Task: estimate the r2SCAN meta-GGA result for Zr3AlC2 MAX phase(10-10) surface (outermost layer a half-occupied layer of ZrAl, subsurface ZrC).
Answer: work function 3.70 eV

Task: estimate the r2SCAN meta-GGA result for Cr3Co(100) surface (Pm-3n) (outermost layer Cr2Co, subsurface Cr).
Answer: work function 4.70 eV

Task: estimate the r2SCAN meta-GGA result for chromium gallium carbide(10-11) surface (P63/mmc) (outermost layer Cr, subsurface C).
Answer: work function 4.25 eV

Q: What does r2SCAN meta-GGA give for Ba3ZrRuO7(103) surface (I4mm) (outermost layer O, subsurface RuO)?
A: The work function is 5.12 eV.

Task: estimate the r2SCAN meta-GGA result for MoPt3Si4(100) surface (Pnma) (outermost layer 2 Si, subsurface MoPt3).
Answer: work function 5.00 eV

Task: estimate the r2SCAN meta-GGA result for Lu5Ru2O12(11-1) surface (C2/m) (outermost layer Lu, subsurface 2 O).
Answer: work function 4.67 eV

Task: estimate the r2SCAN meta-GGA result for La2Ti3VO10(101) surface (I-4m2) (outermost layer La, subsurface O).
Answer: work function 2.84 eV

Task: estimate the r2SCAN meta-GGA result for ErFe2Si2(001) surface (I4/mmm) (outermost layer Si, subsurface 2 Fe).
Answer: work function 4.62 eV

Task: estimate the r2SCAN meta-GGA result for Ba3Au2In4(100) surface (C2/m) (outermost layer Ba, subsurface 2 In).
Answer: work function 2.50 eV

Q: What does r2SCAN meta-GGA give for AgTi3S6(0001) surface (P-31c) (outermost layer 3 S, subsurface 3 Ti)?
A: The work function is 5.65 eV.

Task: estimate the r2SCAN meta-GGA result for Ba11In6O3(101) surface (I4/mcm) (outermost layer a half-occupied layer of Ba, subsurface Ba and In).
Answer: work function 2.20 eV

Task: estimate the r2SCAN meta-GGA result for α-PdBi2(100) surface (outermost layer Bi, subsurface Bi and Pd).
Answer: work function 4.07 eV